According to r2SCAN+U, the MoInO₄ (10-12) surface (P-3m1) (top layer O, then O) has an outer atoms move out from slab middle (O) of -0.17 Å.
At the r2SCAN+rVV10 level, the Sr₂SiTe₂S₂ (10-4) surface (P2₁/m) (top layer Sr₀.₅Te₀.₅ (out of Sr₂SiTe₂S₂), then a half layer of Sr₂SiTe₂S₂, Sr₁.₅SiTe₁.₅S₂ (out of Sr₂SiTe₂S₂) and Sr₂SiTe₂S₂) shows an outer atoms move out from slab middle (Sr) of -0.37 Å and an outer atoms move out from slab middle (Te) of 0.04 Å.
At the DD-RSH-CAM level, N on O's site in La2YRhO6 (P21/c) (site 4e at 0.37 0.21 0.06) shows a transition level above valence band (+1/0) of 1.56 eV, a transition level below conduction band (+1/0) of 3.39 eV, a transition level above valence band (0/-1) of 2.13 eV and a transition level below conduction band (0/-1) of 2.81 eV.
According to HSE, the complex formed by a hydrogen interstitial and a nitrogen-on-boron antisite defect in h-boron nitride (P6₃/mmc) (remark: some electrons of N_B–H_i(-3) may be the host's own; N_B–H_i(-3) may not be converged) has a transition level above valence band (-2/-3) of 5.05 eV and a transition level below conduction band (-2/-3) of 0.51 eV.
According to r2SCAN+rVV10, a neutral Ge vacancy in InGeSe3 (P-31m) (Ge-rich) has a formation energy of 2.22 eV.
At the r²SCAN level, a neutral Sr vacancy in SrBi2Ta2O9 (Aea2) (Sr-rich) (remark: Another defect let the crystal relax to a form that is 5 meV per atom lower, so the crystal is unstable at 0 K) shows a unrelaxed formation energy of 10.54 eV and a change of net moment of 2 μB.
At the r²SCAN level, copper dissolved at low concentration in Sn₄Ni₃ (C2/m) (remark: it replaces Ni; with a chemical potential of -0.42 eV for the replaced atom) shows a heat of solution from its element of 0.06 eV.
At the r2SCAN+rVV10 level, FeLaB (P4/nmm) shows a volume of 18.3 Å³/atom.
According to r²SCAN, the (10-1) surface of CsNdP4O12 (P21) (ending in half a plane of O over 2 O, half a plane of O and NdP, from the bulk band edges) (remark: 4f levels left out) has an ionization energy of 8.21 eV.
At the r2SCAN with HSE06 band edges level, a gallium-on-phosphorus antisite defect in Ga₂Sr₃P₄ (C2/c) (8f site at (0.12, 0.32, 0.02)) shows a zero phonon line (electron capture at charge 0) of 1.08 eV, a relaxation energy (electron capture at charge 0) of 0.35 eV, a mean phonon energy (electron capture at charge 0) of 22 meV, a lower bound on the Huang Rhys factor (electron capture at charge 0) of 15.9, a classical barrier to nonradiative capture (electron capture at charge 0) of 0.37 eV and an emission peak if radiative (electron capture at charge 0) of 0.72 eV.
According to HSE, a fluorine substitutional on oxygen in MoNdO₄Br (P-1) (crystallographic site 2i, (x, y, z) = (0.19, 0.43, 0.7)) (remark: 4f levels left out) has a transition level above valence band (+1/0) of 1.93 eV and a transition level below conduction band (+1/0) of 1.14 eV.
According to r2SCAN+rVV10 with HSE06 band edges, a magnesium substitutional on bismuth in cesium bismuth bromide perovskite (at the chemical potential limit most favorable to the defect) (remark: further charges may be stable) has a formation energy with Fermi level in mid gap of 0.65 eV.
According to r²SCAN, the (001) surface of Fe3Co4Ge (P4/mmm) (ending in half a plane of FeGe over 2 Co) has a tensile surface stress averaged over directions of 3.1 N/m.
According to r²SCAN, the In₂Y₄O (010) surface (P2₁/m) (top layer a half layer of Y, then Y₂In₂O) has an outer atoms move out from slab middle (Y) of -0.27 Å.
At the r2SCAN with HSE06 band edges level, a vacancy on the gallium sublattice in GaCu₂BS₄ (I-4) (remark: further charges may be stable) shows a unpaired electrons (charge -1) of 2, a unpaired electrons (charge -2) of 1 and a unpaired electrons (charge -3) of 0.00.
According to r2SCAN with HSE06 band edges, a copper-on-strontium antisite defect in Cu₂SrO₄ (I4₁/a) (remark: further charges may be stable) has a unpaired electrons (charge +1) of 2, a unpaired electrons (charge 0) of 1 and a unpaired electrons (charge -1) of 0.00.